Calculated properties

Compound & Space group & System & Method & Result & expt. \\
\hline
tetragonal GeO$_{2}$ & - & at 3 GPa & HSE06@PBE & theoretical min. direct gap 3.589 eV & GeO2 (rutile, P42/mnm) at ambient pressure: band gap 4.68 eV \\
Fe2CoPt & Pmmm & - & EAM (force field) & Hill shear modulus 40.50 GPa; polycrystalline Young's modulus (Hill) 112.5 GPa; Voigt-Reuss-Hill Poisson ratio ν$_{VRH}$ 0.390; isotropic aggregate V$_{P}$ 4.195 km/s; isotropic aggregate V$_{S}$ 1.785 km/s; Debye characteristic temperature from elastic data 262.8 K & - \\
Sc2AlN3 & I4/mmm & +3% uniaxial strain along [110], other dimensions held & PBE & avg. NN distance r$_{NN}$ 2.099 Å; shortest N nearest-neighbour distance 2.077 Å; maximum distance from N to its first-shell neighbors 2.336 Å & - \\
6H-RbMgF$_{3}$ & - & - & PBE0@PBE & theoretical min. direct gap 10.05 eV & - \\
Cs2ClBr & C2/m & - & PET-OMat-S (machine-learned potential) & V/N 47.4 Å³ per atom & - \\
Hf2 O8 Ti1 Zr1 & Pmm2 & - & rSCAN & theoretical energy gap 3.05 eV & - \\
S1 Se1 Te2 Zr2 & P3m1 & - & revPBE & electronic density of states near the Fermi level (within about 0.2 eV) 0.208 states/eV per atom & - \\
In1 N7 Sc6 & R$\bar{3}$m & +1.5% biaxial strain in the (0001) plane & MACE-MPA-0 (machine-learned potential) & strain energy per atom 7.319 meV atom⁻¹; avg. in-plane stress (+ = tension) 6.501 GPa & - \\
Ti2HfCN2 & Imm2 & -0.5% uniaxial strain along [100] & PBEsol & theoretical energy gap 0.00 eV & - \\
Hf2 O8 Si1 Zr1 & P3m1 & at 8 GPa & PET-OMat-S (machine-learned potential) & V/N 24.7 Å³ per atom & - \\
O6 Pb2 Sn1 Zr1 & Fm$\bar{3}$m & at 5 GPa & HSE06@PBE & theoretical min. direct gap 3.670 eV & - \\
Pb4 S1 Se1 Te2 & P2/m & - & PBE & V/N 32.2 Å³ per atom & - \\